Relaxed structures from a DFT study of N in place of O at the 180° domain wall on (010) in polar orthorhombic (Pca21) HfO2

They can include metastable forms and reference structures, such as a clean host or a free molecule. Learned potentials proposed many of the starting structures, and made any amorphous part.

The defect with the wall at one place (Hf72NO143, charge -1), relaxed in r2SCAN+rVV10:
216
Lattice="5.013 5.2835 0 -5.013 5.2835 0 -0.0003 0.0006 45.7953" pbc="T T T"
O -1.272 1.582 -0.002
O 1.267 3.767 0.008
O -1.238 4.158 0.013
O 3.775 4.158 0.013
O -3.778 6.343 -0.001
O 1.235 6.343 -0.001
O -1.271 6.865 -0.002
O 1.267 9.05 0.008
Hf 0.072 2.548 1.222
Hf -2.433 5.379 1.223
Hf 2.58 5.379 1.223
Hf 0.072 7.832 1.222
O 1.774 1.905 2.268
O -0.732 6.024 2.269
O 4.281 6.024 2.269
O 1.774 7.189 2.268
O -0.782 3.41 2.849
O -3.288 4.518 2.849
O 1.725 4.518 2.849
O -0.782 8.694 2.849
Hf -2.5 2.792 3.909
Hf 2.513 2.792 3.909
Hf 0.007 5.136 3.91
Hf 0.007 10.419 3.91
O -1.234 1.454 4.931
O -3.74 6.474 4.931
O 1.273 6.474 4.93
O -1.234 6.737 4.931
O 1.271 3.839 5.275
O -1.236 4.089 5.275
O 3.777 4.089 5.275
O 1.271 9.122 5.275
Hf 0.02 2.482 6.295
Hf -2.487 5.446 6.295
Hf 2.526 5.446 6.295
Hf 0.019 7.766 6.295
O 1.81 1.931 7.3
O -0.697 5.997 7.3
O 4.316 5.997 7.3
O 1.81 7.215 7.3
O -0.7 3.357 7.98
O -3.207 4.572 7.979
O 1.806 4.572 7.979
O -0.7 8.64 7.979
Hf -2.49 2.804 8.993
Hf 2.523 2.804 8.993
Hf 0.017 5.124 8.993
Hf 0.017 10.408 8.993
O -1.235 1.448 10.004
O -3.741 6.48 10.004
O 1.272 6.48 10.004
O -1.235 6.731 10.004
O 1.265 3.833 10.348
O -1.241 4.095 10.349
O 3.772 4.095 10.348
O 1.265 9.117 10.348
Hf 0.003 2.494 11.379
Hf -2.504 5.434 11.378
Hf 2.509 5.434 11.378
Hf 0.003 7.778 11.379
O 1.724 1.879 12.428
O -0.782 6.048 12.428
O 4.23 6.048 12.428
O 1.724 7.163 12.428
O -0.743 3.381 13.013
O -3.25 4.545 13.011
O 1.763 4.545 13.011
O -0.743 8.665 13.012
Hf -2.446 2.738 14.068
Hf 2.567 2.738 14.067
Hf 0.063 5.191 14.066
Hf 0.063 10.475 14.066
O -1.233 1.522 15.265
O 1.217 3.704 15.284
O -1.29 4.229 15.282
O 3.723 4.229 15.282
O -3.738 6.41 15.258
O 1.275 6.41 15.258
O -1.233 6.806 15.264
O 1.217 8.987 15.284
Hf -0.11 2.747 16.54
Hf -2.614 5.191 16.538
Hf 2.399 5.191 16.538
Hf -0.11 8.03 16.539
O -1.809 3.389 17.553
O 3.204 3.389 17.553
O -4.316 4.552 17.552
O 0.697 4.552 17.552
O 0.785 1.868 18.119
O -1.721 6.073 18.117
O 3.291 6.072 18.119
O 0.786 7.151 18.118
Hf -0.022 0.156 19.223
Hf -0.022 5.442 19.221
Hf -2.528 7.783 19.223
Hf 2.484 7.782 19.223
O 1.203 3.836 20.209
O -1.304 4.106 20.207
O 3.708 4.105 20.209
O 1.202 9.116 20.208
O -1.271 1.451 20.555
O -3.776 6.487 20.552
O 1.236 6.487 20.554
O -1.269 6.737 20.551
Hf -0.039 2.816 21.605
Hf -2.542 5.126 21.606
Hf 2.468 5.125 21.609
Hf -0.036 8.094 21.611
O -1.839 3.35 22.572
O 3.176 3.353 22.574
O -4.342 4.589 22.57
O 0.669 4.589 22.576
O 0.692 1.936 23.259
O -1.801 6.012 23.256
O 3.201 6.005 23.27
O 0.701 7.22 23.271
Hf -0.017 0.167 24.301
Hf -0.015 5.452 24.314
Hf -2.524 7.763 24.305
Hf 2.502 7.769 24.315
O -1.301 4.095 25.25
O 1.236 3.866 25.27
O 3.739 4.064 25.263
O 1.222 9.137 25.263
O -3.756 6.488 25.607
O -1.258 6.715 25.649
O -1.255 1.415 25.659
O 1.253 6.511 25.652
Hf -0.004 2.8 26.716
Hf -2.534 5.126 26.67
Hf 2.496 5.109 26.663
Hf -0.003 8.094 26.674
O -1.857 3.337 27.619
O 0.678 4.623 27.625
O -1.805 8.631 27.638
O 0.682 9.844 27.631
N 0.69 1.931 28.376
O -1.763 5.965 28.357
O 3.148 5.954 28.392
O 0.703 7.236 28.377
Hf 0.019 0.22 29.336
Hf -2.546 7.723 29.315
Hf 0.031 5.462 29.365
Hf 2.538 7.754 29.356
O -1.222 4.044 30.346
O 1.29 9.159 30.349
O 1.283 3.893 30.365
O 3.785 4.057 30.385
O 1.27 6.526 30.748
O -1.242 6.672 30.747
O -1.25 1.412 30.763
O -3.748 6.51 30.814
Hf 0.026 2.808 31.704
Hf -2.485 5.104 31.707
Hf 2.53 5.108 31.701
Hf 0.002 8.103 31.685
O -1.792 3.339 32.73
O -4.3 4.568 32.74
O 0.705 4.576 32.731
O -1.801 8.625 32.742
O 0.683 7.227 33.439
O 0.678 1.95 33.46
O -1.826 5.973 33.452
O 3.193 5.972 33.451
Hf -0.005 0.168 34.406
Hf -0.006 5.455 34.403
Hf 2.497 7.75 34.401
Hf -2.514 7.751 34.412
O 1.262 3.857 35.436
O -1.245 4.064 35.434
O 3.768 4.065 35.438
O 1.262 9.138 35.437
O -1.274 1.428 35.815
O -3.778 6.492 35.818
O 1.234 6.494 35.811
O -1.271 6.71 35.816
Hf -0.006 2.806 36.775
Hf -2.51 5.113 36.777
Hf 2.502 5.116 36.776
Hf -0.004 8.09 36.777
O -1.802 3.353 37.812
O -4.308 4.568 37.812
O 0.703 4.569 37.811
O -1.803 8.637 37.812
O 0.679 1.938 38.504
O -1.827 5.984 38.504
O 3.186 5.984 38.504
O 0.681 7.22 38.503
Hf -0.026 0.163 39.478
Hf -0.026 5.446 39.477
Hf -2.534 7.759 39.477
Hf 2.48 7.759 39.478
O 1.242 3.838 40.521
O -1.265 4.084 40.522
O 3.749 4.084 40.522
O 1.242 9.121 40.522
O -1.29 1.452 40.868
O -3.796 6.469 40.868
O 1.217 6.469 40.868
O -1.29 6.736 40.867
Hf -0.012 2.79 41.862
Hf -2.519 5.132 41.863
Hf 2.494 5.131 41.863
Hf -0.013 8.074 41.862
O -1.718 3.417 42.954
O -4.225 4.505 42.954
O 0.788 4.505 42.954
O -1.718 8.7 42.954
O 0.711 1.901 43.524
O -1.796 6.019 43.525
O 3.217 6.019 43.526
O 0.711 7.184 43.524
Hf 2.411 2.543 44.546
Hf -0.094 5.38 44.548
Hf 4.919 5.38 44.548
Hf 2.411 7.826 44.546

The defect with the wall at one place (Hf72NO143, charge -1), relaxed in r2SCAN+rVV10:
216
Lattice="5.013 5.2835 0 -5.013 5.2835 0 -0.0003 0.0006 45.7953" pbc="T T T"
O -1.268 1.582 -0.001
O -3.773 6.339 -0.004
O 1.239 6.339 -0.004
O -1.268 6.866 -0.002
Hf 0.057 2.537 1.26
Hf -2.453 5.378 1.256
Hf 2.56 5.378 1.257
Hf 0.056 7.821 1.258
O 1.754 1.895 2.268
O -0.753 6.017 2.266
O 4.26 6.017 2.266
O 1.752 7.177 2.269
O -0.849 3.42 2.83
O -3.356 4.492 2.829
O 1.659 4.493 2.831
O -0.849 8.703 2.831
Hf -2.546 2.787 3.94
Hf 2.469 2.786 3.942
Hf -0.038 5.128 3.94
Hf -0.04 10.408 3.94
O -1.263 1.449 4.919
O -3.769 6.462 4.918
O 1.245 6.464 4.925
O -1.26 6.734 4.92
O 1.206 3.835 5.268
O -1.3 4.079 5.265
O 3.713 4.079 5.27
O 1.206 9.116 5.267
Hf -0.024 2.469 6.319
Hf -2.533 5.442 6.324
Hf 2.481 5.446 6.327
Hf -0.021 7.751 6.33
O 1.786 1.942 7.272
O -0.73 5.973 7.28
O 4.289 5.973 7.279
O 1.781 7.219 7.293
O -0.757 3.344 7.976
O -3.272 4.557 7.979
O 1.75 4.566 7.987
O -0.767 8.625 7.988
Hf -2.55 2.814 9.043
Hf 2.438 2.803 9.024
Hf -0.066 5.106 9.027
Hf -0.064 10.385 9.02
O -3.813 6.504 9.913
O -1.306 1.387 9.981
O 1.196 6.52 9.979
O -1.297 6.694 9.964
O -1.321 4.055 10.34
O 1.181 3.888 10.36
O 3.686 4.042 10.379
O 1.174 9.154 10.376
Hf -0.001 2.436 11.414
Hf -2.567 5.499 11.393
Hf 2.434 5.458 11.364
Hf -0.074 7.75 11.373
N 1.776 1.929 12.348
O -0.684 5.949 12.334
O 4.228 5.961 12.37
O 1.761 7.233 12.35
O -0.747 3.344 13.089
O -3.234 4.557 13.095
O 1.784 4.619 13.102
O -0.695 8.616 13.108
Hf 2.465 2.796 14.014
Hf -2.549 2.808 14.055
Hf -0.034 5.105 14.066
Hf -0.02 10.405 14.059
O -1.294 1.426 15.075
O -3.809 6.486 15.116
O 1.208 6.509 15.073
O -1.296 6.693 15.065
O 1.223 3.864 15.457
O -1.28 4.058 15.465
O 3.759 4.088 15.477
O 1.237 9.136 15.465
Hf -0.029 2.474 16.422
Hf -2.535 5.449 16.426
Hf 2.476 5.45 16.414
Hf -0.041 7.764 16.412
O -0.73 5.995 17.448
O 1.77 7.223 17.447
O 1.778 1.939 17.458
O 4.272 6.002 17.462
O -0.715 3.345 18.158
O -3.223 4.59 18.161
O 1.792 4.59 18.155
O -0.713 8.625 18.159
Hf -2.528 2.812 19.119
Hf 2.488 2.817 19.125
Hf -0.019 5.117 19.122
Hf -0.022 10.401 19.124
O 1.22 6.502 20.15
O -1.286 6.714 20.149
O -1.288 1.432 20.153
O -3.794 6.502 20.152
O 1.243 3.858 20.526
O -1.263 4.077 20.526
O 3.75 4.077 20.528
O 1.244 9.138 20.527
Hf -0.023 2.481 21.494
Hf -2.53 5.452 21.493
Hf 2.483 5.455 21.495
Hf -0.023 7.763 21.494
O 1.774 1.933 22.525
O -0.733 6 22.525
O 4.28 6.001 22.526
O 1.773 7.216 22.526
O -0.714 3.349 23.217
O -3.22 4.585 23.216
O 1.793 4.585 23.217
O -0.713 8.632 23.217
Hf -2.514 2.811 24.196
Hf 2.499 2.81 24.195
Hf -0.008 5.123 24.196
Hf -0.007 10.407 24.195
O -1.275 1.448 25.235
O -3.782 6.486 25.235
O 1.231 6.486 25.235
O -1.275 6.732 25.235
O 1.253 3.834 25.581
O -1.254 4.1 25.581
O 3.759 4.1 25.581
O 1.253 9.118 25.581
Hf -0.024 2.496 26.58
Hf -2.531 5.438 26.58
Hf 2.483 5.438 26.58
Hf -0.024 7.78 26.58
O 1.683 1.871 27.665
O -0.823 6.063 27.665
O 4.19 6.063 27.665
O 1.683 7.155 27.665
O -0.752 3.384 28.239
O -3.259 4.551 28.239
O 1.754 4.551 28.239
O -0.752 8.668 28.239
Hf -2.454 2.744 29.265
Hf 2.559 2.744 29.265
Hf 0.052 5.19 29.266
Hf 0.052 10.473 29.266
O -1.303 1.519 30.514
O 1.225 3.704 30.507
O -1.281 4.227 30.508
O 3.732 4.227 30.508
O -3.81 6.412 30.517
O 1.203 6.412 30.517
O -1.303 6.803 30.514
O 1.225 8.988 30.507
Hf -0.117 2.74 31.735
Hf -2.625 5.19 31.736
Hf 2.388 5.19 31.736
Hf -0.117 8.023 31.735
O -1.82 3.381 32.777
O 3.193 3.381 32.777
O 0.686 4.547 32.778
O 0.686 9.831 32.778
O 0.739 1.875 33.357
O -1.767 6.054 33.357
O 3.245 6.054 33.357
O 0.739 7.159 33.357
Hf -0.053 0.151 34.422
Hf -0.053 5.435 34.423
Hf -2.559 7.778 34.422
Hf 2.454 7.778 34.422
O 1.185 3.833 35.439
O -1.322 4.097 35.439
O 3.691 4.097 35.439
O 1.185 9.116 35.439
O -1.316 1.448 35.783
O -3.822 6.481 35.783
O 1.191 6.481 35.783
O -1.316 6.731 35.783
Hf -0.068 2.805 36.808
Hf -2.575 5.124 36.808
Hf 2.439 5.124 36.808
Hf -0.068 8.089 36.808
O -1.859 3.355 37.808
O 3.154 3.355 37.808
O 0.647 4.574 37.808
O 0.647 9.858 37.808
O 0.652 1.929 38.488
O -1.855 6 38.488
O 3.158 6 38.488
O 0.652 7.213 38.488
Hf -0.067 0.162 39.506
Hf -0.067 5.445 39.506
Hf -2.573 7.767 39.506
Hf 2.44 7.767 39.506
O 1.181 3.838 40.512
O -1.325 4.09 40.512
O 3.688 4.09 40.512
O 1.181 9.122 40.512
O -1.315 1.452 40.857
O -3.821 6.476 40.857
O 1.192 6.476 40.857
O -1.314 6.736 40.857
Hf -0.055 2.792 41.892
Hf -2.562 5.136 41.892
Hf 2.451 5.136 41.892
Hf -0.055 8.076 41.892
O -1.78 3.405 42.935
O -4.286 4.524 42.936
O 0.727 4.523 42.936
O -1.78 8.689 42.936
O 0.69 1.905 43.522
O -1.816 6.026 43.52
O 3.197 6.025 43.521
O 0.69 7.188 43.522
Hf 2.393 2.549 44.581
Hf -0.116 5.378 44.579
Hf 4.897 5.378 44.579
Hf 2.393 7.833 44.581
O 1.169 3.762 45.77
O -1.34 4.161 45.761
O 3.674 4.161 45.762
O 1.169 9.045 45.77

The defect with the wall at one place (Hf72NO143, charge -1), relaxed in r2SCAN+rVV10:
216
Lattice="5.013 5.2835 0 -5.013 5.2835 0 -0.0003 0.0006 45.7953" pbc="T T T"
O -1.255 4.157 -0.002
O 3.758 4.157 -0.002
O -3.76 6.343 -0.004
O 1.252 6.343 -0.004
Hf 0.081 2.548 1.229
Hf -2.422 5.382 1.232
Hf 2.591 5.382 1.232
Hf 0.081 7.832 1.229
O 1.784 1.907 2.263
O -0.723 6.026 2.265
O 4.29 6.026 2.265
O 1.784 7.191 2.264
O -0.786 3.417 2.839
O -3.293 4.514 2.839
O 1.72 4.515 2.839
O -0.786 8.701 2.839
Hf -2.497 2.794 3.916
Hf 2.516 2.794 3.916
Hf 0.009 5.137 3.917
Hf 0.009 10.421 3.917
O -1.225 1.458 4.925
O -3.731 6.474 4.925
O 1.282 6.474 4.924
O -1.225 6.741 4.925
O 1.267 3.84 5.268
O -1.239 4.091 5.268
O 3.774 4.091 5.268
O 1.267 9.124 5.268
Hf 0.023 2.483 6.302
Hf -2.484 5.449 6.302
Hf 2.529 5.449 6.302
Hf 0.023 7.767 6.302
O 1.813 1.935 7.294
O -0.693 5.997 7.294
O 4.32 5.997 7.294
O 1.813 7.218 7.294
O -0.704 3.361 7.973
O -3.211 4.571 7.973
O 1.802 4.571 7.973
O -0.704 8.645 7.973
Hf -2.491 2.805 9.001
Hf 2.521 2.805 9
Hf 0.015 5.127 9.001
Hf 0.015 10.411 9
O -1.23 1.451 9.998
O -3.736 6.481 9.997
O 1.277 6.481 9.998
O -1.229 6.735 9.997
O 1.258 3.837 10.342
O -1.248 4.096 10.342
O 3.764 4.096 10.342
O 1.258 9.12 10.342
Hf 0.003 2.497 11.387
Hf -2.504 5.436 11.386
Hf 2.509 5.436 11.387
Hf 0.002 7.78 11.386
O 1.73 1.887 12.419
O -0.777 6.046 12.42
O 4.235 6.047 12.421
O 1.728 7.169 12.422
O -0.751 3.387 13.008
O -3.259 4.545 13.006
O 1.755 4.547 13.008
O -0.753 8.67 13.006
Hf -2.452 2.739 14.075
Hf 2.56 2.739 14.076
Hf 0.055 5.197 14.075
Hf 0.054 10.476 14.075
O -1.212 1.529 15.247
O -3.716 6.405 15.237
O 1.294 6.405 15.248
O -1.21 6.814 15.243
O 1.2 3.704 15.283
O -1.307 4.235 15.279
O 3.706 4.233 15.281
O 1.2 8.983 15.28
Hf -0.123 2.752 16.548
Hf -2.624 5.191 16.548
Hf 2.388 5.187 16.551
Hf -0.117 8.027 16.553
O 0.692 9.83 17.546
O -1.817 3.39 17.552
O 3.2 3.394 17.553
O 0.692 4.548 17.557
O 0.797 1.857 18.097
O -1.7 6.086 18.099
O 3.299 6.08 18.115
O 0.799 7.146 18.118
Hf -0.025 0.149 19.221
Hf -0.023 5.438 19.236
Hf -2.531 7.777 19.226
Hf 2.495 7.783 19.238
O 1.213 3.839 20.212
O -1.326 4.122 20.191
O 3.716 4.09 20.204
O 1.197 9.11 20.203
O -3.767 6.469 20.512
O -1.268 1.432 20.57
O 1.24 6.493 20.564
O -1.271 6.734 20.558
Hf -0.022 2.797 21.65
Hf -2.554 5.133 21.608
Hf 2.479 5.114 21.599
Hf -0.021 8.087 21.609
O -1.861 3.342 22.558
O 0.675 4.616 22.565
O -1.809 8.636 22.576
O 0.677 9.836 22.569
N 0.697 1.919 23.295
O -1.755 5.972 23.278
O 3.152 5.96 23.317
O 0.707 7.229 23.302
Hf -2.551 7.723 24.246
Hf 0.015 0.217 24.268
Hf 0.027 5.46 24.299
Hf 2.533 7.754 24.289
O 1.278 3.89 25.297
O -1.227 4.045 25.279
O 3.78 4.057 25.317
O 1.284 9.158 25.282
O -1.253 1.412 25.693
O -3.752 6.509 25.742
O 1.266 6.524 25.68
O -1.246 6.672 25.676
Hf 0.023 2.807 26.637
Hf -2.489 5.104 26.641
Hf 2.527 5.107 26.634
Hf -0.002 8.102 26.618
O -1.796 3.338 27.661
O -4.304 4.567 27.67
O 0.701 4.576 27.663
O -1.806 8.623 27.673
O 0.678 1.949 28.392
O -1.826 5.971 28.384
O 3.193 5.971 28.382
O 0.682 7.227 28.371
Hf -0.004 0.168 29.34
Hf -0.004 5.455 29.337
Hf -2.512 7.749 29.346
Hf 2.498 7.748 29.335
O 1.263 3.858 30.366
O -1.244 4.061 30.363
O 3.769 4.062 30.367
O 1.263 9.139 30.366
O -1.27 1.424 30.747
O 1.238 6.495 30.743
O -1.267 6.707 30.748
O -3.775 6.493 30.75
Hf -0.004 2.806 31.707
Hf -2.508 5.11 31.708
Hf 2.503 5.113 31.709
Hf -0.003 8.09 31.71
O -1.81 3.345 32.735
O -4.316 4.573 32.736
O 0.695 4.574 32.734
O -1.81 8.629 32.735
O 0.68 1.941 33.44
O -1.826 5.978 33.44
O 3.187 5.978 33.44
O 0.682 7.223 33.439
Hf -0.014 0.167 34.413
Hf -0.014 5.45 34.413
Hf -2.521 7.752 34.412
Hf 2.493 7.752 34.413
O 1.249 3.853 35.432
O -1.258 4.065 35.432
O 3.755 4.065 35.432
O 1.249 9.136 35.432
O -1.275 1.427 35.808
O -3.781 6.492 35.808
O 1.232 6.492 35.808
O -1.275 6.71 35.807
Hf -0.012 2.805 36.784
Hf -2.519 5.113 36.784
Hf 2.494 5.113 36.784
Hf -0.012 8.088 36.784
O -1.812 3.349 37.806
O -4.318 4.569 37.806
O 0.695 4.569 37.806
O -1.812 8.633 37.806
O 0.68 1.934 38.498
O -1.826 5.984 38.498
O 3.187 5.984 38.498
O 0.68 7.218 38.498
Hf -0.027 0.161 39.485
Hf -0.026 5.444 39.485
Hf -2.533 7.758 39.485
Hf 2.48 7.758 39.485
O 1.236 3.837 40.515
O -1.271 4.082 40.515
O 3.742 4.082 40.515
O 1.236 9.12 40.515
O -1.284 1.449 40.862
O -3.79 6.47 40.862
O 1.223 6.47 40.862
O -1.284 6.732 40.862
Hf -0.012 2.789 41.869
Hf -2.519 5.13 41.87
Hf 2.494 5.13 41.87
Hf -0.012 8.072 41.869
O -1.726 3.408 42.943
O -4.233 4.51 42.943
O 0.78 4.51 42.943
O -1.726 8.692 42.943
O 0.719 1.9 43.521
O -1.788 6.016 43.522
O 3.225 6.016 43.523
O 0.719 7.184 43.521
Hf -0.084 0.094 44.557
Hf -0.084 5.377 44.557
Hf -2.593 7.826 44.555
Hf 2.42 7.826 44.555
O -1.254 1.582 45.789
O 1.249 3.768 45.784
O -1.254 6.865 45.789
O 1.249 9.052 45.784

The defect with the wall at one place (Hf72NO143, charge -1), relaxed in r2SCAN+rVV10:
216
Lattice="5.013 5.2835 0 -5.013 5.2835 0 -0.0003 0.0006 45.7953" pbc="T T T"
O -1.256 4.163 0.013
O 3.757 4.163 0.012
O -3.759 6.348 0.001
O 1.254 6.348 0.001
Hf 0.079 2.566 1.228
Hf -2.412 5.402 1.238
Hf 2.601 5.402 1.238
Hf 0.079 7.849 1.228
O -0.718 0.77 2.268
O 1.791 1.937 2.258
O -0.718 6.053 2.268
O 1.791 7.22 2.258
O -0.782 3.444 2.839
O -3.292 4.54 2.84
O 1.721 4.54 2.84
O -0.782 8.728 2.839
Hf -2.494 2.82 3.916
Hf 2.519 2.82 3.916
Hf 0.014 5.162 3.922
Hf 0.014 10.446 3.922
O -1.218 1.484 4.923
O -3.725 6.504 4.921
O 1.288 6.504 4.921
O -1.219 6.768 4.922
O 1.271 3.871 5.268
O -1.236 4.117 5.27
O 3.777 4.117 5.27
O 1.271 9.154 5.268
Hf 0.029 2.511 6.304
Hf -2.476 5.481 6.302
Hf 2.537 5.481 6.302
Hf 0.029 7.795 6.304
O -0.678 0.739 7.287
O 1.83 1.973 7.286
O -0.677 6.022 7.286
O 1.83 7.256 7.286
O -0.693 3.39 7.978
O -3.2 4.607 7.977
O 1.812 4.607 7.977
O -0.693 8.674 7.977
Hf -2.491 2.845 9.003
Hf 2.522 2.845 9.003
Hf 0.016 5.155 9.004
Hf 0.017 10.439 9.005
O -1.226 1.472 9.978
O -3.733 6.532 9.978
O 1.281 6.532 9.978
O -1.226 6.755 9.976
O 3.766 4.111 10.35
O 1.26 3.894 10.35
O -1.247 4.11 10.351
O 1.26 9.177 10.35
Hf 0.018 2.515 11.377
Hf -2.488 5.493 11.377
Hf 2.524 5.492 11.375
Hf 0.016 7.798 11.376
O 1.823 1.982 12.349
O -0.687 0.748 12.352
O -0.684 6.028 12.35
O 1.819 7.262 12.354
O -0.696 3.398 13.045
O -3.204 4.615 13.043
O 1.807 4.616 13.044
O -0.699 8.681 13.04
Hf -2.492 2.846 14.076
Hf 2.521 2.85 14.078
Hf 0.016 5.168 14.079
Hf 0.012 10.45 14.078
O -1.225 1.494 15.059
O -3.735 6.529 15.051
O 1.285 6.523 15.069
O -1.222 6.774 15.051
O 1.251 3.885 15.411
O -1.255 4.132 15.411
O 3.754 4.138 15.403
O 1.251 9.163 15.403
Hf -0.002 2.543 16.457
Hf -2.505 5.484 16.455
Hf 2.506 5.478 16.477
Hf 0.009 7.813 16.462
O -0.766 0.812 17.478
O 1.742 1.944 17.452
O -0.766 6.077 17.469
O 1.736 7.221 17.509
O -0.771 8.731 18.043
O -0.741 3.434 18.095
O -3.262 4.582 18.06
O 1.748 4.608 18.093
Hf 2.545 2.784 19.127
Hf 0.042 10.492 19.128
Hf -2.425 2.803 19.167
Hf 0.01 5.245 19.182
O -3.688 6.41 20.235
O -1.172 6.874 20.195
O -1.211 1.542 20.31
O 1.191 3.731 20.353
O 3.714 4.241 20.354
O -1.357 4.309 20.38
O 1.272 6.415 20.41
O 1.181 9.004 20.351
Hf -0.077 2.724 21.638
Hf 2.404 5.16 21.623
Hf -0.082 7.946 21.599
Hf -2.762 5.232 21.697
O -1.748 8.643 22.617
O -1.764 3.37 22.66
O 0.78 4.446 22.687
O 0.723 9.626 22.697
N 0.937 1.634 23.039
O -1.546 6.046 23.114
O 3.3 6.012 23.226
O 0.861 7.059 23.193
Hf -2.54 7.69 24.189
Hf 0.011 0.151 24.255
Hf 0.03 5.396 24.288
Hf 2.51 7.742 24.272
O 1.265 3.785 25.301
O -1.245 4.054 25.308
O 3.772 4.056 25.331
O 1.266 9.081 25.317
O -1.279 6.667 25.626
O -1.27 1.413 25.65
O -3.787 6.45 25.687
O 1.239 6.451 25.669
Hf 0 2.766 26.645
Hf -2.518 5.079 26.645
Hf 2.507 5.07 26.635
Hf -0.032 8.053 26.625
O -1.8 3.315 27.674
O 0.702 4.533 27.669
O -1.811 8.592 27.681
O 0.702 9.812 27.681
O 0.687 1.902 28.376
O -1.818 5.95 28.367
O 3.197 5.948 28.363
O 0.681 7.186 28.365
Hf -0.015 0.132 29.341
Hf -0.014 5.418 29.336
Hf -2.523 7.718 29.349
Hf 2.486 7.719 29.334
O 1.249 3.821 30.368
O -1.258 4.035 30.366
O 3.755 4.034 30.369
O 1.25 9.103 30.37
O -1.283 1.396 30.741
O -3.787 6.46 30.747
O 1.225 6.459 30.741
O -1.279 6.677 30.745
Hf -0.018 2.776 31.71
Hf -2.52 5.081 31.713
Hf 2.49 5.084 31.713
Hf -0.015 8.059 31.712
O -1.82 3.316 32.736
O 0.685 4.545 32.735
O -1.821 8.6 32.736
O 0.686 9.827 32.737
O 0.673 1.912 33.438
O -1.834 5.952 33.439
O 3.18 5.952 33.439
O 0.675 7.194 33.438
Hf -0.022 0.14 34.414
Hf -0.023 5.423 34.415
Hf -2.53 7.726 34.415
Hf 2.483 7.726 34.417
O 1.24 3.829 35.432
O -1.268 4.041 35.432
O 3.745 4.042 35.432
O 1.24 9.112 35.432
O -1.282 1.403 35.808
O -3.789 6.468 35.807
O 1.224 6.468 35.807
O -1.282 6.686 35.807
Hf -0.02 2.783 36.786
Hf -2.526 5.091 36.787
Hf 2.487 5.091 36.787
Hf -0.021 8.066 36.786
O -1.818 3.328 37.806
O 0.687 4.549 37.805
O -1.819 8.612 37.806
O 0.687 9.832 37.805
O 0.675 1.915 38.498
O -1.832 5.965 38.498
O 3.181 5.965 38.498
O 0.675 7.198 38.498
Hf -0.031 0.142 39.487
Hf -0.031 5.426 39.487
Hf -2.538 7.74 39.489
Hf 2.475 7.74 39.488
O 1.232 3.821 40.513
O -1.276 4.066 40.515
O 3.737 4.066 40.515
O 1.231 9.104 40.513
O -1.286 1.432 40.862
O -3.793 6.454 40.861
O 1.22 6.454 40.861
O -1.286 6.716 40.862
Hf -0.015 2.775 41.869
Hf -2.521 5.117 41.874
Hf 2.492 5.117 41.874
Hf -0.015 8.059 41.869
O -1.728 3.394 42.942
O -4.237 4.497 42.942
O 0.776 4.497 42.942
O -1.728 8.677 42.942
O 0.721 1.885 43.517
O -1.789 6 43.526
O 3.224 6 43.526
O 0.721 7.168 43.517
Hf -0.077 0.087 44.563
Hf -0.077 5.371 44.563
Hf -2.598 7.819 44.553
Hf 2.415 7.82 44.554
O -1.247 1.588 45.783
O 1.243 3.773 45.765
O -1.247 6.872 45.783
O 1.243 9.057 45.765
